First-principles data

one-shot HSE06 on r2SCAN+rVV10 orbitals and geometries run on a free-standing (100) film of 6 cation layers cut from polar orthorhombic (Pca21) ZrO2, polar axis c, with 4 H2O taken up on each face per 26 Å² cell (remark: not checked against measurements) finished: formation energy relative to monoclinic P21/c bulk and gas-phase H2O at 0 K = -116.9 meV per cation, ΔE_bulk of the parent phase relative to the m-phase (P21/c) = 62.4 meV per cation
r2SCAN on r2SCAN+rVV10 geometries run on freestanding (111)-oriented monoclinic Hf0.5Zr0.5O2 (P21/c) thin film with a thickness of 3 cation layers, Hf and Zr in alternate planes, with 4 H2O taken up on each face per 49 Å² cell (remark: not checked against measurements) finished: formation energy relative to monoclinic P21/c bulk and gas-phase H2O at 0 K = -101.0 meV per cation
PBEsol on r2SCAN+rVV10 geometries run on freestanding (110)-oriented monoclinic HfO2 (P21/c) thin film with a thickness of 8 cation layers, with 5 H2O taken up on each face per 38 Å² cell (remark: not checked against measurements) finished: formation energy relative to monoclinic P21/c bulk and gas-phase H2O at 0 K = -278.5 meV per cation